Calculated properties

rev-vdW-DF2//r²SCAN+rVV10 predicts that the reaction HfCp2Cl2 → Hf(C5H5)2Cl* + Cl* (HfCp2Cl2 = dichlorobis(cyclopentadienyl)hafnium) at a full inhibitor layer of (dimethylamino)trimethylsilane (bound by SiMe3(NMe2) → SiC5H14N* + ½ H2; 1.9 per nm²), less one molecule per cell, on clean Ru(0001) (1.57 nm² of surface per supercell) (remark: not checked against measurements) has a reaction energy (from the separated reactants to the adsorbed products) of -1.39 eV.
rev-vdW-DF2 gives CH3C(O)2CHC(CH3)O* dissociation to acac* and O* on Mo(110) (acac: acetylacetonate) (remark: not checked against measurements) a reaction energy (each species adsorbed separately) of -1.33 eV.